## a-Ga-Zn-O (cation ratio Ga:Zn = 1:5), Zn atom (bonded to 4 O; 2.37 Å from the defect) at interstitial H (charge -1; as H on metal; nearest metals Zn at 1.7 Å, Zn at 2.0 Å, Zn at 2.4 Å, Zn at 2.5 Å and Zn at 2.9 Å)
DFT-r2SCAN results
remark: not checked against measurements; a learned potential made the glass; usually not the lowest form at this charge; without the cell's charged background, about 0.2 eV higher per unit of positive charge; with the core hole its sign may differ
initial-state chemical shift of the Zn 1s binding energy from its mean in the defect-free film: 0.02 eV
initial-state chemical shift of the Zn 1s XPS binding energy from the same atom's defect-free value: -0.02 eV

## a-In-Zn-O (cation ratio In:Zn = 1:3), Zn atom (with a share of the trapped electrons; neighbours O at 2.01, 2.02 and 2.04 Å; nearest metal Zn at 2.45 Å; 3.51 Å from the defect) at interstitial H (charge -1; as a hydroxyl; nearest metals Zn at 2.5 Å, Zn at 2.6 Å, Zn at 2.7 Å, Zn at 2.7 Å and Zn at 2.8 Å)
DFT-r2SCAN results
remark: not checked against measurements; a learned potential made the glass; it may ionize in a larger cell; metals trap two of the electrons, and in HSE06 such forms are almost never as stable as charge +1; includes a lasting rearrangement of the glass; without the cell's charged background, about 0.2 eV higher per unit of positive charge; with the core hole its sign may differ
initial-state chemical shift of the Zn 1s binding energy from its mean in the defect-free film: 0.78 eV
initial-state chemical shift of the Zn 1s XPS binding energy from the same atom's defect-free value: 0.39 eV

## amorphous Ga-Zn oxide (Ga:Zn = 1:2), Zn atom (bonded to 5 O; to 4 O without the defect; 3.50 Å from the defect) at an O vacancy holding one H (charge -1; as H on metal; the missing O was bonded to 1 Ga and 3 Zn; nearest metals Ga at 1.8 Å, Zn at 2.1 Å, Zn at 2.2 Å, Zn at 2.8 Å and Zn at 3.2 Å)
DFT-r2SCAN results
remark: not checked against measurements; a learned potential made the glass; metals trap two of the electrons, and in HSE06 such forms are almost never as stable as charge +1; without the cell's charged background, about 0.2 eV higher per unit of positive charge; with the core hole its sign may differ
initial-state chemical shift of the Zn 1s binding energy from its mean in the defect-free film: -0.10 eV
initial-state chemical shift of the Zn 1s XPS binding energy from the same atom's defect-free value: -0.14 eV